First-principles data

[Mn(NH2OH)(H2O)5]²⁺(aq), octahedral, sextet, ligand bound by 1 O on N, protonated at amine N; ligand, in any protonation state: hydroxylamine / B3LYP-D4/C-PCM with no outer waters / bond length from Mn to the ligand's O on N 2.097 Å / distance from Mn to the nearest coordinated water oxygen 2.219 Å / length of the longest manganese–water bond 2.267 Å